hydroxylated m-HfO2(-111) with terminal and bridging OH coverages of 2.3 and 2.3 nm⁻², surface Hf atom (bonded to 6 O, and to F of the adsorbate; 1.9 Å below the adsorbate-free surface's top heavy atom) beside intact adsorbed CHF3, adsorbate coverage of 0.76 per nm²; PBEsol ΔSCF on r2SCAN+rVV10 geometries (remark: its lab check passed, but had no case like this; its calibration, in a metal, may not carry over; less sure for a transition metal in a compound); binding energy E_b of the hafnium 4f7/2 level with respect to the vacuum level of the surface without adsorbates (calibrated to one measured line): 21.21 eV
hydroxylated α-cristobalite SiO2(101) (single silanols, 4.9 OH/nm²), Hf atom (in Cl3H2HfO3Ti; bonded to 3 O, and to 2 O of the surface) of the adsorbed product of the step Hf-O-H* + TiCl4 → Hf-O-TiCl3* + HCl (earlier: HfCl4 binds at O-H and loses Cl as HCl, then H2O replaces the grafted group's Cl with OH, releasing HCl (three times)), adsorbate coverage of 0.61 per nm²; r2SCAN ΔSCF on r2SCAN+rVV10 geometries (remark: its lab check passed, but had no case like this; its calibration, in a metal, may not carry over; the product may have lower forms; less sure for a transition metal in a compound); binding energy E_b of the hafnium 4f7/2 level with respect to the vacuum level of the surface without adsorbates (calibrated to one measured line): 23.17 eV